Within rVV10, Heusler Co<sub>2</sub>VGa is found to have a spin moment of Co of 0.94 μB and a spin moment of V of 0.20 μB.
rutile ZnF2 [P42/mnm] (on the r2SCAN structure) was studied in r2SCAN with independent particles and HSE06's gap, at 589 nm, where its refractive index equals 1.51 and its birefringence equals 0.0245. Measurements on ZnF2 (P42/mnm) find a refractive index of 1.497 (rutile, single crystal).